Simulation summary

PBEsol predicts that Eu4 Mg1 Sr1 (space group P4/mmm, tetragonal) has a C44 of 19.71 GPa, a maximum site-projected spin moment of 7.279 μB, a Voigt-Reuss-Hill Poisson ratio ν_VRH of 0.219, a polycrystalline longitudinal elastic wave velocity v_l of 2.500 km s⁻¹, a transverse elastic wave velocity in the polycrystal of 1.500 km s⁻¹ and a Debye temperature from elastic constants of 147.5 K.

MACE-MPA-0 (machine-learned potential) gives Al1 V1 W1 (space group P3m1, trigonal) a C44 of 59.58 GPa, a Voigt-Reuss-Hill Poisson ratio ν_VRH of 0.341, a polycrystalline longitudinal elastic wave velocity v_l of 5.705 km s⁻¹, a transverse elastic wave velocity in the polycrystal of 2.801 km s⁻¹ and a Debye temperature from elastic constants of 382.4 K.